First-principles data

| Formula | Case | Theory | Remark | s-orbital spin population in the atom's PAW sphere [electrons] | p component of the local spin magnetization in the PAW sphere [electrons] | Local d spin magnetization in the PAW sphere [electrons] |
|---|---|---|---|---|---|---|
| amorphous InGaZnO4 | Ga atom (neighbours O at 1.78, 1.85 and 1.89 Å; nearest metal Ga at 3.00 Å; 1.9 Å from the defect) with the most spin in its sphere at an O vacancy (charge +1; the missing O was bonded to 1 In, 1 Ga and 2 Zn; nearest metals Ga at 1.9 Å, Zn at 2.2 Å, Zn at 2.3 Å, In at 2.5 Å and Zn at 3.3 Å) | r²SCAN | a learned potential made the glass; it may ionize in a larger cell; this form is never the stable one in HSE06 | 0.081 | 0.089 | 0.008 |